{"compound": "bare WC(0001), ending in W", "system": "ordered monolayer of the phosphonic acid C12H27O3P (R-PO(OH)2 → RPO3H* + ½ H2, R = dodecyl), Γ = 3.42 molecules nm⁻², 1/cell", "method": "rev-vdW-DF2", "remark": "this kind of calculation missed its lab check; such tilts were far too large", "tilt of the tails from the surface normal [degrees]": 53}
{"compound": "(-111) face of bare monoclinic ZrO2", "system": "ordered monolayer of the alcohol C10H5F17O (R-OH → RO* + H*, R = 1H,1H,2H,2H-perfluorodecyl, H* on a surface anion), Γ = 2.25 molecules nm⁻², 1/cell", "method": "rev-vdW-DF2", "remark": "this kind of calculation missed its lab check; such tilts were far too large", "tilt of the tails from the surface normal [degrees]": 56}
{"compound": "clean rhenium (0001) surface", "system": "ordered monolayer of the amine C10H6F17N (R-NH2 → RNH2*, R = 1H,1H,2H,2H-perfluorodecyl), Γ = 3.05 molecules nm⁻², 1/cell", "method": "rev-vdW-DF2", "remark": "this kind of calculation missed its lab check; such tilts were far too large", "tilt of the tails from the surface normal [degrees]": 43}
{"compound": "clean rhodium (111) surface", "system": "ordered monolayer of the phosphonic acid C4H11O3P (R-PO(OH)2 → RPO3* + H2, R = butyl), Γ = 3.22 molecules nm⁻², 1/cell", "method": "rev-vdW-DF2", "remark": "this kind of calculation missed its lab check; such tilts were far too large", "tilt of the tails from the surface normal [degrees]": 76}
{"compound": "clean palladium (111) surface", "system": "ordered monolayer of the amine C10H6F17N (R-NH2 → RNH2*, R = 1H,1H,2H,2H-perfluorodecyl), Γ = 3.81 molecules nm⁻², 1/cell", "method": "rev-vdW-DF2", "remark": "this kind of calculation missed its lab check; r2SCAN+rVV10's magnetism here may be an artefact; such tilts were far too large", "tilt of the tails from the surface normal [degrees]": 29}
{"compound": "clean aluminum (111) surface", "system": "ordered monolayer of the carboxylic acid C9H18O2 (R-COOH → RCOO* + ½ H2, R = octyl), Γ = 4.84 molecules nm⁻², 1/cell", "method": "rev-vdW-DF2", "remark": "this kind of calculation missed its lab check; such tilts were far too large", "tilt of the tails from the surface normal [degrees]": 35}
{"compound": "clean copper (110) surface", "system": "ordered monolayer of the amine C4H11N (R-NH2 → RNH2*, R = butyl), Γ = 3.72 molecules nm⁻², 1/cell", "method": "rev-vdW-DF2", "remark": "this kind of calculation missed its lab check; such tilts were far too large", "tilt of the tails from the surface normal [degrees]": 55}
{"compound": "bare (100) surface of TiC", "system": "ordered monolayer of the amine C12H27N (R-NH2 → RNH2*, R = dodecyl), Γ = 5.36 molecules nm⁻², 1/cell", "method": "rev-vdW-DF2", "remark": "this kind of calculation missed its lab check; such tilts were far too large", "tilt of the tails from the surface normal [degrees]": 23}